Computed values

| Crystal | Space group | System | Functional | Electronic density of states near the Fermi level (within about 0.4 eV) [states/eV per atom] |
|---|---|---|---|---|
| Ga₇AsSb₆ | R3m | substitutional Se impurity at the Sb site (Se_Sb) (site 2 of 6), dopant: Se, 5.56% | r²SCAN | 0.084 |